Computed values

Crystal & System & Functional & Remark & Result \\
\hline
CH2N on the mixed nickel/silicon-terminated NiSi (111) surface & - & rev-vdW-DF2 & - & net Bader charge on the adsorbate -1.93 e; work function change on adsorption (one adsorbate per 1.16 nm²) -0.19 eV; highest harmonic wavenumber of the adsorbate 3003 cm-1 \\
adsorbed NO on bare amorphous InGaZnO4 & intact molecule, surface coverage 0.86 nm^-2 & r²SCAN+rVV10 & one small patch, and a learned potential made the glass; a bond of the surface opens & net Bader charge on the adsorbate -0.60 e; vacuum level shift on adsorption -0.21 eV; magnitude of the adsorbate's Hirshfeld spin moment 0.75 μB \\
AlMe2Cl adsorbed on bare Ge(100), with buckled dimers (p(2×2)) & intact molecule, surface coverage 0.78 nm^-2 & r²SCAN+rVV10 & at best metastable, as a reacted form is lower in r2SCAN+rVV10 & net Bader charge on the adsorbate 0.06 e; vacuum level shift on adsorption 0.09 eV \\
adsorbed H2 on Mo(110) with preadsorbed CO at 12.5 per nm² & 1.12 nm² of surface per periodic cell & rev-vdW-DF2 & - & net Bader charge on the adsorbate 0.01 e; work function change on adsorption -0.01 eV; highest harmonic wavenumber of the adsorbate 4300 cm-1 \\
SiICH3 adsorbed on Si-terminated Mo3Si(110) & - & rev-vdW-DF2 & - & net Bader charge on the adsorbate -0.11 e; work function change on adsorption (one adsorbate per 1.35 nm²) -0.24 eV; highest harmonic wavenumber of the adsorbate 3038 cm-1 \\
SiHMe(OEt)2 adsorbed on hydroxylated α-Al2O3(0001), with 15.3 bridging OH per nm² & intact molecule, surface coverage 0.73 nm^-2 & r²SCAN+rVV10 & - & net Bader charge on the adsorbate 0.01 e; vacuum level shift on adsorption 0.19 eV \\
CH3CH2CC adsorbed on Co/Si-terminated CoSi2(110) & - & rev-vdW-DF2 & - & net Bader charge on the adsorbate -1.44 e; work function change on adsorption (one adsorbate per 1.21 nm²) -0.40 eV; highest harmonic wavenumber of the adsorbate 3017 cm-1 \\
SiMe3(OH) adsorbed on bare TiN(100) & intact molecule, surface coverage 0.86 nm^-2 & r²SCAN+rVV10 & - & net Bader charge on the adsorbate -0.04 e; work function change on adsorption -0.65 eV \\
MeOH adsorbed on Si(100)-(2×1), with one NH2 and one H on each dimer, and every NH2 on the same side of the row & intact molecule, surface coverage 0.85 nm^-2 & r²SCAN+rVV10 & - & net Bader charge on the adsorbate -0.04 e; vacuum level shift on adsorption -0.06 eV \\
PH3 adsorbed on amorphous SiO2 with 4.1 Si-CH3 per nm² & coverage 0.69 per nm², intact & r²SCAN+rVV10 & one small patch, and a learned potential made the glass & net Bader charge on the adsorbate 0.02 e; vacuum level shift on adsorption 0.01 eV \\
Ta(NMe2)5 adsorbed on fluorinated monoclinic ZrO2(-111), with 18.0 F per nm² & coverage 0.75 per nm², intact & r²SCAN+rVV10 & the surface is metastable, as it has a lower form; a bond of the surface opens & net Bader charge on the adsorbate 0.54 e; vacuum level shift on adsorption -3.24 eV \\
SiBrN(CH3)2* on Si-terminated NbSi2(10-12) & - & rev-vdW-DF2 & - & net Bader charge on the adsorbate -0.66 e; work function change on adsorption (one adsorbate per 1.53 nm²) -0.37 eV; highest harmonic wavenumber of the adsorbate 3032 cm-1 \\
atomic N adsorbed on Si-terminated ZrSi2(021) (axes c < a < b) & - & rev-vdW-DF2 & - & net Bader charge on the adsorbate -2.08 e; work function change on adsorption (one adsorbate per 0.92 nm²) -0.14 eV; highest harmonic wavenumber of the adsorbate 736 cm-1 \\
iPrOH adsorbed on Ru(0001), with a quarter layer of O in hcp hollows (2×2) & intact molecule, surface coverage 0.99 nm^-2 & r²SCAN+rVV10 & - & net Bader charge on the adsorbate 0.08 e; work function change on adsorption -1.02 eV \\
Si2H6/a-HfO2 with 6.7 surface OH groups per nm² & intact molecule, surface coverage 0.84 nm^-2 & r²SCAN+rVV10 & one small patch, and a learned potential made the glass; some Bader basins are ill defined & net Bader charge on the adsorbate 0.01 e \\
Al[N(CH3)2]2 adsorbate on the Al-terminated Al3Ta(110) slab & - & rev-vdW-DF2 & - & net Bader charge on the adsorbate -0.36 e; work function change on adsorption (one adsorbate per 1.4 nm²) -0.85 eV; highest harmonic wavenumber of the adsorbate 2974 cm-1 \\
atomic H adsorbed on Co/Si-terminated CoSi(100) precovered with 14.1 Si per nm² & 1.56 nm² cell & rev-vdW-DF2 & - & net Bader charge on the adsorbate -0.62 e; work function change on adsorption -0.01 eV; highest harmonic wavenumber of the adsorbate 2034 cm-1 \\
SiBr3/W(110) & - & rev-vdW-DF2 & some starts fell apart, so it may be short-lived & net Bader charge on the adsorbate -0.52 e; work function change on adsorption (one adsorbate per 1.14 nm²) -0.03 eV; highest harmonic wavenumber of the adsorbate 420 cm-1 \\
adsorbed atomic F on Si-terminated tetragonal-phase MoSi2(112) precovered with 16.9 × 10¹⁴ Si atoms/cm² & 1.24 nm² of surface per periodic cell & rev-vdW-DF2 & the surface itself rearranges; the layer rearranges into a lower form than its reference; the layer has a lower arrangement that the search missed & net Bader charge on the adsorbate -0.86 e; work function change on adsorption 0.09 eV; highest harmonic wavenumber of the adsorbate 617 cm-1 \\
OH adsorbed on Al/Ni-terminated NiAl(110) & - & rev-vdW-DF2 & - & net Bader charge on the adsorbate -0.89 e; work function change on adsorption (one adsorbate per 0.94 nm²) -0.51 eV; highest harmonic wavenumber of the adsorbate 3595 cm-1 \\
ZrCl4 adsorbed on bare GaAs(110) & coverage 0.74 per nm², intact & r²SCAN+rVV10 & - & net Bader charge on the adsorbate -0.13 e; vacuum level shift on adsorption 0.47 eV \\
atomic H adsorbed on bare 4H-SiC(11-20) & surface coverage 0.93 /nm² & r²SCAN+rVV10 & - & net Bader charge on the adsorbate 0.05 e; vacuum level shift on adsorption -0.19 eV; magnitude of the adsorbate's Hirshfeld spin moment 0.00 μB \\
Nb(NMe2)5 adsorbed on bare Cu(111) & intact molecule, surface coverage 0.67 nm^-2 & r²SCAN+rVV10 & - & net Bader charge on the adsorbate 0.06 e; work function change on adsorption -1.06 eV \\
SiH2 adsorbed on Rh(111) & - & rev-vdW-DF2 & a bond is so stretched that an adsorbate may be little more than its pieces; some starts fell apart, so it may be short-lived & net Bader charge on the adsorbate 0.58 e; work function change on adsorption (one adsorbate per 1.01 nm²) -0.17 eV; highest harmonic wavenumber of the adsorbate 1722 cm-1 \\